DFT results

Within GGA-PBEsol, the (001) surface of Ta4SiSe8 (space group F-43m) (5.2 Å film) is found to have a surface energy of 0.42 J m⁻². Neutral vanadium on the niobium site in VNbGe2Sb2 (space group P4mm) (periodic cell with 24 atoms) was studied in r²SCAN, where its electronic density of states near the Fermi level (within about 0.4 eV) equals 0.294 states/eV per atom. Within HSE, the ZnY5Mg4(110) surface (space group P4/mmm) (film 10.3 angstroms in thickness) is found to have a computed energy gap of 0.00 eV. Within GGA-PBEsol, Ni4CoFe (space group Pmm2) is found to have a polycrystalline longitudinal sound velocity of 6.374 km/s, a polycrystalline transverse sound velocity of 3.469 km/s and a Debye characteristic temperature from elastic data of 525.4 K. the CdK2GeSe4(100) surface (space group I-42m) (film 7.9 angstroms in thickness) was studied in r²SCAN, where its ionization energy equals 6.02 eV. Within MS-B86bl, K substituting for Sr in SrAu4Sn (space group F-43m) (1 in 4) (remark: doubtful) is found to have a substitution energy E_sub of 2.01 eV. the BiAgSr(001) surface (space group Pnma) (film 12.7 angstroms in thickness) was studied in MACE-MPA-0 (machine-learned potential), where its surface energy equals 0.67 J m⁻². Within GGA-PBEsol, the (10-10) surface of Sc2Co3Ga (space group P63/mmc) (12.9 Å film) is found to have a computed energy gap of 0.00 eV. the Sn2Ge3SeTe4(010) surface (space group Imm2) (film 12.0 angstroms in thickness) was studied in GGA-PBEsol, where its mean NN distance equals 2.773 Å, its z_max − z_min of the slab's atomic positions equals 9.982 Å and its shortest interatomic contact equals 2.679 Å. IrRuTaMg (space group F-43m) was studied in GGA-PBEsol, where its ΔHf equals -0.51 eV/atom. Within r2SCAN+rVV10+SOC, In substituting for Al (4-fold site) in Sr2Pt4CuAl3 (space group P-4m2) (1 in 12) is found to have an electronic density of states near the Fermi level (within about 0.4 eV) of 0.427 states/eV per atom. Within r2SCAN+D3(BJ), Ti3Br2Cl4 (space group P1) (remark: doubtful) is found to have a mh* (harmonic average over directions) of 1.009 m_0. Mo3NbS4Se4 (space group P-6m2) was studied in r2SCAN+rVV10, where its electronic density of states near the Fermi level (within about 0.4 eV) equals 0.207 states/eV per atom. Within PET-OMat-S (machine-learned potential), InAl2N3 (space group Imm2) is found to have a ΔHf of -0.92 eV/atom. The (100) surface of BaIr2Sn2 (space group I4/mmm) (4.4 Å film) was studied in optB88-vdW (remark: doubtful: it includes the strain energy of another functional's geometry), where its surface energy equals 1.01 J m⁻². CsRbCa2As2 (space group P4mm) was studied in GGA-PBEsol, where its strong-absorption edge at α = 10 × 10⁴ cm⁻¹ equals 2.111 eV, its reflectance R at λ = 589 nm equals 31.57 %, its n at 589 nm equals 3.501, its k (589 nm) equals 0.457, its n at 193 nm equals 0.980 and its k (193 nm) equals 1.234. Within GGA-PBEsol, a neutral Se-on-Zn antisite (site 3 of 5) in HgZn5Se3Te3 (space group P3m1) (36-atom cell) is found to have a computed widest DOS gap near the Fermi level EF of 0.315 eV and a computed HOMO-LUMO gap of 0.315 eV. Within DFT-LDA, the TiZrHf2N4(010) surface (space group C2/m) (film 4.7 angstroms in thickness) (remark: doubtful: it includes the strain energy of another functional's geometry) is found to have a surface energy of 3.44 J m⁻². Ti3Cu3S8 (space group R-3m) was studied in DFT-LDA, where its volume equals 16.6 Å³/atom. A Pb_{Bi} center in Bi3ScBa4O12 (space group Im-3m) (substitution level 1/6) was studied in r2SCAN-L (remark: doubtful: the cells may differ in a second way, such as a distortion that only some of them made, so their differences needn't come from the stated change), where its electronic density of states near the Fermi level (within about 0.4 eV) equals 0.115 states/eV per atom. Within GGA-PBEsol, the ZrCa2O4(010) surface (space group Pbam) (film 4.9 angstroms in thickness) is found to have an ionization energy of 4.94 eV. Within GGA-PBEsol, Al2GaCr (space group I4/mmm) is found to have an electronic density of states near the Fermi level (within about 0.4 eV) of 0.374 states/eV per atom and a maximum local spin moment of 1.659 Bohr magnetons. A Sb_{Pt} center (11-fold site) in diplatinum silicide (space group P31m) (substitution level 1/18) was studied in GGA-PBEsol, where its electronic density of states near the Fermi level (within about 0.4 eV) equals 0.202 states/eV per atom. Within HSE, a V_{Ti}× center in Ti2NaCl6 (space group P-31m) (periodic cell with 27 atoms) is found to have a computed HOMO-LUMO gap of 1.458 eV, a net spin magnetisation per cell of 5 Bohr magnetons and a maximum local spin moment of 0.909 Bohr magnetons.